DFT results

AlPb$_3$ (space group P-6m2) / SevenNet-l3i5 (machine-learned potential) (remark: without LO-TO splitting) / highest phonon wavenumber at q = 0 (without LO–TO splitting): 184 cm-1
SnZnBr$_6$, sheet / r²SCAN / electron affinity: 4.93 eV